Computed values

InAu2Sb [P21/m] by PET-OMat-S (machine-learned potential) → mean atomic volume 23 Å³ per atom
Ta2Se5 [Pmmn], ε_biax = -2% in the (001) plane by HSE06+D3 → mean atomic volume 32 Å³ per atom
HfGa2F8 [C2/m] by r2SCAN meta-GGA → mean atomic volume 14 Å³ per atom
GeCl3 [R-3] by HSE06+D3 → mean atomic volume 33 Å³ per atom